Simulation summary

formula; symmetry; functional; result
SrMgAgZn2; Imm2, orthorhombic; r2SCAN; "interband contribution to ε2 at 0.5 eV 75; interband contribution to ε2 at 0.75 eV 43; interband contribution to ε2 at 1 eV 27; interband contribution to ε2 at 1.25 eV 23; interband contribution to ε2 at 1.5 eV 23; interband contribution to ε2 at 2 eV 5.6"
SrPt2Al5; Immm, orthorhombic; r2SCAN; bulk modulus B0 88 GPa
Sc2GeN; R-3m, rhombohedral; r2SCAN; "Vzz at the Sc nucleus 0.26 ×10²¹ V/m²; Sc-site field-gradient asymmetry parameter 0.00; abs(CQ) for Sc 1.38 MHz; frequency of the uppermost Sc NQR line 0.295 MHz; Vzz at the Ge nucleus -24.1 ×10²¹ V/m²; Ge-site field-gradient asymmetry parameter 0.00"
Sc6Sn2CO; Fm-3m, cubic; r2SCAN; "minimum scandium–carbon bond distance d_min 2.22 Å; minimum scandium–oxygen bond distance d_min 2.26 Å; minimum scandium–tin bond distance d_min 3.17 Å"